## NbSSe, freestanding sheet
DFT (PBEsol) results
electronic density of states near the Fermi level (within about 0.2 eV): 0.773 states/eV per atom

## ZnAgZrC2 [I-4m2, No. 119], at p = 6 GPa
DFT (r2SCAN) results
electronic density of states near the Fermi level (within about 0.2 eV): 0.398 states/eV per atom

## MoW2Nb3 [P3m1, No. 156], ε = +1.6% along [11-20], all other strain components zero
revPBE results
electronic density of states near the Fermi level (within about 0.2 eV): 0.680 states/eV per atom

## NiAs-type NbS, (0001) biaxial strain, ε = +3%
DFT (LDA) results
electronic density of states near the Fermi level (within about 0.2 eV): 0.651 states/eV per atom
avg. Fermi velocity v_F: 5.180 10⁵ m/s
strain energy E_s: 23.53 meV/atom
direction-averaged in-plane stress σ_ip (positive for tension): 8.648 GPa

## MoRuS5 [I4mm, No. 107]
DFT (PBEsol) results
electronic density of states near the Fermi level (within about 0.2 eV): 1.028 states/eV per atom

## In2Te3 [P3m1]
DFT (LDA) results
electronic density of states near the Fermi level (within about 0.2 eV): 0.380 states/eV per atom
energy per atom referenced to the Imm2 structure: 213.0 meV/atom

## AuSb4 [Ccce, No. 68]
LDA (VWN) results
remark: doubtful
electronic density of states near the Fermi level (within about 0.2 eV): 0.435 states/eV per atom

## MoW7 [P-4m2, No. 115], ε = +3% along [110], all other strain components zero
DFT (r2SCAN) results
electronic density of states near the Fermi level (within about 0.2 eV): 0.322 states/eV per atom
strain energy E_s: 20.41 meV/atom
σ_uniaxial (tensile > 0): 13.09 GPa

## WS2 [P42/mnm, No. 136], at the lattice parameters of SnS2
DFT (PBEsol) results
electronic density of states near the Fermi level (within about 0.2 eV): 1.247 states/eV per atom

## Pd2CaP2 [I4/mmm, No. 139]
DFT (r2SCAN) results
electronic density of states near the Fermi level (within about 0.2 eV): 0.350 states/eV per atom

## BiNb6Sb [Pm-3, No. 200]
DFT (PBE) results
remark: doubtful
electronic density of states near the Fermi level (within about 0.2 eV): 0.426 states/eV per atom

## CuO [P42/mmc]
DFT (PBE) results
electronic density of states near the Fermi level (within about 0.2 eV): 0.547 states/eV per atom
avg. Fermi velocity v_F: 3.039 10⁵ m/s

## TiNbSi4 [Amm2, No. 38]
DFT (r2SCAN) results
electronic density of states near the Fermi level (within about 0.2 eV): 0.376 states/eV per atom

## Al4Te [P42/nmc, No. 137]
DFT (PBEsol) results
electronic density of states near the Fermi level (within about 0.2 eV): 0.460 states/eV per atom

## CoZnTe2 [P-3m1], +1.5% uniaxial strain along [11-20], other dimensions held
DFT (PBEsol) results
electronic density of states near the Fermi level (within about 0.2 eV): 0.698 states/eV per atom
avg. Fermi velocity v_F: 4.363 10⁵ m/s
strain energy E_s: 1.259 meV/atom
σ_uniaxial (tensile > 0): 1.955 GPa

## ReZrS3Te [P3m1, No. 156], (0001) biaxial strain, ε = +1.2%
DFT (PBE) results
electronic density of states near the Fermi level (within about 0.2 eV): 0.757 states/eV per atom

## MoTi [Pm-3m, No. 221]
DFT (LDA) results
electronic density of states near the Fermi level (within about 0.2 eV): 1.741 states/eV per atom
avg. Fermi velocity v_F: 4.225 10⁵ m/s

## CrTlTe2 [P4/mmm, No. 123]
DFT (LDA) results
electronic density of states near the Fermi level (within about 0.2 eV): 0.489 states/eV per atom
avg. Fermi velocity v_F: 6.161 10⁵ m/s
spin polarisation near the Fermi level: 21.56 %
maximum local spin moment: 3.959 Bohr magnetons

## RuMgP2 [R3m, No. 160]
DFT (PBEsol) results
remark: doubtful: the average over energy may be far from the value at the Fermi level itself, and can even change the other way
electronic density of states near the Fermi level (within about 0.2 eV): 0.814 states/eV per atom

## hcp Y [P63/mmc], +1.5% uniaxial strain along [11-20]
DFT (PBEsol) results
electronic density of states near the Fermi level (within about 0.2 eV): 1.925 states/eV per atom
avg. Fermi velocity v_F: 2.639 10⁵ m/s
strain energy E_s: 1.197 meV/atom
σ_uniaxial (tensile > 0): 0.930 GPa

## CrB-type CaSi [Cmcm, No. 63]
AM05 results
electronic density of states near the Fermi level (within about 0.2 eV): 0.466 states/eV per atom
avg. Fermi velocity v_F: 3.718 10⁵ m/s

## LaNaSi4 [Pmmm, No. 47]
DFT (PBEsol) results
electronic density of states near the Fermi level (within about 0.2 eV): 0.528 states/eV per atom

## Ag [Im-3m]
DFT (r2SCAN) results
electronic density of states near the Fermi level (within about 0.2 eV): 0.270 states/eV per atom
avg. Fermi velocity v_F: 14.45 10⁵ m/s

## Al3Cu2Ru5 [P2/m, No. 10], at p = 5 GPa
DFT (PBE) results
electronic density of states near the Fermi level (within about 0.2 eV): 1.013 states/eV per atom

## PtSTe [P-6m2], on the lattice of TaSTe
PBE+D3(BJ) results
electronic density of states near the Fermi level (within about 0.2 eV): 0.623 states/eV per atom

## CoSc3C4 [Immm, No. 71], ε = -3% along [100], all other strain components zero
SCAN results
electronic density of states near the Fermi level (within about 0.2 eV): 0.347 states/eV per atom

## Sn2LaKTe6 [P4/mmm, No. 123]
PW91 results
remark: doubtful
electronic density of states near the Fermi level (within about 0.2 eV): 0.463 states/eV per atom

## TaNbS2Se2 [P3m1, No. 156], (0001) biaxial strain, ε = -1.5%
DFT (r2SCAN) results
electronic density of states near the Fermi level (within about 0.2 eV): 0.786 states/eV per atom

## SiC [Pmma]
DFT (LDA) results
electronic density of states near the Fermi level (within about 0.2 eV): 0.215 states/eV per atom

## GaAl [R-3m], +3% biaxial strain in the (10-10) plane, other dimensions held
DFT (LDA) results
electronic density of states near the Fermi level (within about 0.2 eV): 0.407 states/eV per atom
direction-averaged in-plane stress σ_ip (positive for tension): 3.771 GPa

## Ga3Sb2P5 [Cm, No. 8], at the lattice parameters of Ga3Al2P5
DFT (LDA) results
remark: doubtful: a control may not isolate what it is meant to, or may not be quite as described
electronic density of states near the Fermi level (within about 0.2 eV): 0.135 states/eV per atom

## B31 NiSi, +2.4% [001] uniaxial strain
DFT (PBEsol) results
electronic density of states near the Fermi level (within about 0.2 eV): 0.310 states/eV per atom